Simulation summary

crystal, system, method, remark, "infrared intensity (per cell, field normal to the surface) [km/mol]"
H-passivated Si(001)-2×1, "band of the Si-H stretch of SiH2 bonded to two Si (the higher in wavenumber of 2 such; one mode per cell) at the reacting site before the step H* + H* → H2(g) (with both atoms from the first of two neighbouring top atoms that aren't dimerised (SiH-H and GeH-H); each site atom also has an outer H), 2.4 nm² supercell", rev-vdW-DF2, not checked against measurements, 8.5
amorphous SiO2 with a surface OH density of 4.1 nm⁻², "band of the bend of OH bonded to Si (the lower in wavenumber of 2 such; one mode per cell) at the reacting site after the step O-SiHCl2* + H2O → O-SiHCl(OH)* + HCl (earlier: SiHCl3 binds at O-H and loses Cl as HCl), 1.5 nm² supercell", r2SCAN+rVV10, "not checked against measurements; one small patch, and a learned potential made the glass; the product may have lower forms", 39
β-Si3N4(0001) with 6.0 NH2/nm² and 6.0 NH/nm², "band of the rock of CH3 bonded to N (the 4th highest in wavenumber of 4 such; one mode per cell) at the reacting site after the step N-H* + SiMe3(NMe2) → N-SiMe2(NMe2)* + CH4, 1.5 nm² supercell", rev-vdW-DF2, not checked against measurements; the product may have lower forms, 0.2